Calculated properties

[r2SCAN+rVV10] GdYCBr2 in P3m1, #156: ⟨q_Bader⟩(Gd) = 1.77 e, ⟨q_Bader⟩(Y) = 1.90 e, ⟨q_Bader⟩(C) = -2.23 e, ⟨q_Bader⟩(Br) = -0.72 e
[r2SCAN+rVV10] K2LaPaTe4 in P2/m, #10: ⟨q_Bader⟩(K) = 0.79 e, ⟨q_Bader⟩(La) = 1.71 e, ⟨q_Bader⟩(Pa) = 1.80 e, ⟨q_Bader⟩(Te) = -1.27 e
[r2SCAN meta-GGA] Ca3SbN in Pm-3m: ⟨q_Bader⟩(Ca) = 1.39 e, ⟨q_Bader⟩(Sb) = -2.12 e, ⟨q_Bader⟩(N) = -2.06 e
[r2SCAN meta-GGA] calcium pyrovanadate in P-1, #2: ⟨q_Bader⟩(Ca) = 1.65 e, ⟨q_Bader⟩(V) = 2.28 e, ⟨q_Bader⟩(O) = -1.12 e
[r2SCAN meta-GGA] Ca2NiPt4Sb3 in P-4m2: ⟨q_Bader⟩(Ca) = 1.47 e, ⟨q_Bader⟩(Ni) = 0.21 e, ⟨q_Bader⟩(Pt) = -1.08 e, ⟨q_Bader⟩(Sb) = 0.38 e
[r2SCAN meta-GGA] BaHg2 in P6/mmm, #191: ⟨q_Bader⟩(Ba) = 1.29 e, ⟨q_Bader⟩(Hg) = -0.64 e
[r2SCAN+rVV10] TlAcMnSe3 in P2_1/m, #11: ⟨q_Bader⟩(Tl) = 0.58 e, ⟨q_Bader⟩(Mn) = 1.03 e, ⟨q_Bader⟩(Ac) = 1.99 e, ⟨q_Bader⟩(Se) = -1.20 e
[r2SCAN+U] NaTi8O13 in P1, #1: ⟨q_Bader⟩(Na) = 0.91 e, ⟨q_Bader⟩(Ti) = 2.07 e, ⟨q_Bader⟩(O) = -1.34 e
[r2SCAN meta-GGA] Pd3Au2Zn2 in R-3m, #166: ⟨q_Bader⟩(Pd) = -0.24 e, ⟨q_Bader⟩(Au) = -0.21 e, ⟨q_Bader⟩(Zn) = 0.57 e
[r2SCAN+U] Sr3CoNb2O9 in C2/m, #12: ⟨q_Bader⟩(Sr) = 1.65 e, ⟨q_Bader⟩(Co) = 1.45 e, ⟨q_Bader⟩(Nb) = 2.82 e, ⟨q_Bader⟩(O) = -1.34 e
[r2SCAN meta-GGA] Sr2RhPt3Zn4 in P-4m2, #115: ⟨q_Bader⟩(Sr) = 1.43 e, ⟨q_Bader⟩(Rh) = -0.60 e, ⟨q_Bader⟩(Pt) = -1.19 e, ⟨q_Bader⟩(Zn) = 0.33 e
[r2SCAN+U] CsCuAlF6 in Imma, #74: ⟨q_Bader⟩(Cs) = 0.95 e, ⟨q_Bader⟩(Cu) = 1.48 e, ⟨q_Bader⟩(Al) = 2.64 e, ⟨q_Bader⟩(F) = -0.85 e
[r2SCAN meta-GGA] Mg5RhCu4 in P4/mmm, #123: ⟨q_Bader⟩(Mg) = 1.56 e, ⟨q_Bader⟩(Rh) = -1.90 e, ⟨q_Bader⟩(Cu) = -1.47 e
[r2SCAN meta-GGA] Dy2CoGa8 in P4/mmm: ⟨q_Bader⟩(Dy) = 1.35 e, ⟨q_Bader⟩(Co) = -0.56 e, ⟨q_Bader⟩(Ga) = -0.27 e
[r2SCAN+rVV10] C20H12Cl4N2 in P2_1/c, #14: ⟨q_Bader⟩(C) = 0.13 e, ⟨q_Bader⟩(H) = 0.07 e, ⟨q_Bader⟩(N) = -1.28 e, ⟨q_Bader⟩(Cl) = -0.23 e
[r2SCAN+rVV10] Tl2HfO3 in P2_1/m, #11: ⟨q_Bader⟩(Tl) = 0.67 e, ⟨q_Bader⟩(Hf) = 2.66 e, ⟨q_Bader⟩(O) = -1.33 e